First-principles data

otherwise chlorine-covered silicon (001)-(2×1) surface, reaction H* + H* → H2(g) (recombinative desorption) at the two atoms of one dimer (Ge-H and Ge-H), surface cell area 2.36 nm²; ωB97M-V//r2SCAN+rVV10 with a CCSD(T) cluster correction (remark: r2SCAN+rVV10 missed its lab check on barriers); activation energy 2.53 eV; reverse activation energy from the adsorbed products 1.02 eV
borophosphosilicate glass with a 3:2:14 molar ratio of boron to phosphorus to silicon (model composition Si28B6P4O75), reaction P-O + NH3 → P-NH2 + H-O of one molecule with one P-O bond, at a single typical bond 1.57 Å long, where the attacked phosphorus has 4 P–O bonds and the leaving oxygen has 1 O–P and 1 O–Si bonds 138° apart; r2SCAN+rVV10 (remark: barely checked against measurements; the glass is a bond-switching model; other bonds change too; probably about 0.2 eV too low, to judge by coupled cluster on molecules; the highest of 2 saddles; the H passes by way of another atom; includes the molecule's move from another atom, where it may react more easily; a higher saddle may lie on the way); barrier to reaction from the molecule's energetically most favourable state beside the bond 1.87 eV
hydroxylated monoclinic HfO2(001) surface with a bridging OH density of 7.6 nm⁻², reaction O-H* + O-Hf(NMe2)3* → (O)2Hf(NMe2)2* + HNMe2 (later ligand exchange; following O-H* + Hf(NMe2)4 → O-Hf(NMe2)3* + HNMe2; the grafted Hf is bonded to two O and one OH of the surface), surface cell area 1.06 nm²; RPBE//r2SCAN+rVV10 (remark: r2SCAN+rVV10 missed its lab check on barriers); activation energy 0.44 eV; reverse activation energy from the adsorbed products 1.18 eV; energetic span δE, max(Ej − Ei) with state j after state i, desorption included 0.44 eV
AlN(0001), with NH2 on three in four of the top Al atoms and NH3 on the rest, reaction N-H* + RuCpEt(CO)2 → N-Ru(C5H5)(CO)2* + C2H6 (RuCpEt(CO)2 = dicarbonyl(cyclopentadienyl)(ethyl)ruthenium), 1.00 nm² cell; ωB97M-V//r2SCAN+rVV10 (remark: r2SCAN+rVV10 missed its lab check on barriers; a lower path may exist; the polar slab has an unscreened field); ΔE‡ (from the adsorbed state) 2.99 eV; ΔE‡ relative to the separated reactants 2.28 eV
amorphous InGaZnO4 with 6.9 OH groups per square nanometer, reaction O-AlCl2* + H2O → O-AlCl(OH)* + HCl (co-reactant's ligand exchange; following O-H* + AlCl3 → O-AlCl2* + HCl; the grafted Al is bonded to one O and one OH of the surface), surface cell area 1.16 nm²; ωB97M-V//r2SCAN+rVV10 (remark: r2SCAN+rVV10 missed its lab check on barriers; a higher saddle may lie on the way; one patch of a glass that a learned potential made; the barrier may be largely the molecule's release from another site); transition-state energy relative to the adsorbed state 0.96 eV; ΔETS with reactants at infinite separation as reference 0.02 eV; reverse activation energy from the adsorbed products 0.05 eV; energetic span δE, max(Ej − Ei) with state j after state i, desorption included 1.33 eV
amorphous Si3N4 film surface with NH2 and NH site densities of 4.3 and 4.3 nm⁻², respectively, reaction NH2* + nPrCOOH → C4H7O2* + NH3 (nPrCOOH = butanoic acid), 1.16 nm² surface unit cell; ωB97M-V//r2SCAN+rVV10 (remark: r2SCAN+rVV10 missed its lab check on barriers; its edge-sharing tetrahedra may be unusually reactive; one patch of a glass that a learned potential made; the slab has a lower form); ΔE‡ (from the adsorbed state) 0.87 eV; ΔE‡ relative to the separated reactants -0.21 eV
otherwise H-covered 4H-SiC(000-1), reaction SiH3CH3(g) → SiH2CH3* + H* (dissociative adsorption) at two neighbouring top atoms (bare C and bare C), 0.98 nm² cell; r2SCAN+rVV10 (remark: this method missed its lab check on barriers; a spin crossing wasn't calculated; its electronic state is in doubt); transition-state energy relative to the adsorbed state 0.35 eV; ΔETS with reactants at infinite separation as reference 0.03 eV; activation energy of the reverse reaction 4.31 eV; overall barrier height, largest energy difference between any state and a later, higher one 0.35 eV
amorphous SiO2 functionalized with Si-CH3 at 4.1 groups per nm², etch step (*O)2Si(CH3)2 + H2O(g) → (*O)Si(CH3)2(OH) + *OH (H2O breaking the Si-O back bond), fourfold-coordinated Si, initially 1.64/1.65 Å from its O neighbors and 1.84/1.85 Å from its C neighbors, 1.64 Å bond dissociates, 1.45 nm² simulation cell; rev-vdW-DF2//r2SCAN+rVV10 (remark: r2SCAN+rVV10 missed its lab check on barriers; a higher saddle may lie on the way; may include the release of crowding strain; one patch of a glass that a learned potential made; one site of one small amorphous model); intrinsic activation barrier (referenced to the adsorbed reactants) 1.43 eV; saddle-point energy relative to the separated-reactant asymptote 1.03 eV; reverse barrier height 1.41 eV
Si(110)-H surface, reaction GeCl2(g) + H* → GeHCl2* (insertion in a surface bond) at a surface Si atom, surface cell area 1.25 nm²; ωB97M-V//r2SCAN+rVV10 with a CCSD(T) cluster correction (remark: not checked against measurements); transition-state energy relative to the adsorbed state 1.37 eV; ΔETS with reactants at infinite separation as reference 0.92 eV; activation energy of the reverse reaction 1.82 eV; overall barrier height, largest energy difference between any state and a later, higher one 1.37 eV
GaF3(01-12) at its fivefold site, ligand transfer F* + BCl3 → Cl* + BFCl2, which hands Cl to a top Ga atom (originally bonded to 5 F), 2.01 nm² cell; HSE06-D3(BJ)//r2SCAN+rVV10 (remark: r2SCAN+rVV10 missed its lab check on barriers; a lower path may exist; the saddle may be that of another motion); ΔE‡ relative to the adsorbed state 0.19 eV; saddle-point energy relative to the separated reactants -0.84 eV; reverse activation energy from the adsorbed products 0.03 eV
low-k organosilicate glass (SiCOH) with a 1:1 CH3:Si ratio (Si22C22O33H66 supercell), reaction Si-O + NH3 → Si-NH2 + H-O of one molecule with one Si-O bond, for one 1.63 Å Si–O bond selected for low transition-state energy, attacked Si coordinated by 3 O and 1 C, leaving O by 2 Si, Si–O–Si angle 140°; r2SCAN+rVV10 (remark: barely checked against measurements; the glass is a bond-switching model; other bonds change too; probably about 0.2 eV too low, to judge by coupled cluster on molecules); barrier to reaction from the molecule's energetically most favourable state beside the bond 0.92 eV
clean Cu(111) surface, reaction [C5H4N]* + MoO2Cl2 → Cl* + [C5H4N]MoO2Cl* at a full inhibitor layer of pyridine (bound by pyridine → C5H4N* + ½ H2; 4.7 per nm²), 1.48 nm² surface unit cell; optB88-vdW//r2SCAN+rVV10 (remark: not checked against measurements; from a constrained structure, not a true saddle; the adsorbed precursor is ionized, so this holds only at about one per cell); ΔE‡ (from the adsorbed state) 1.81 eV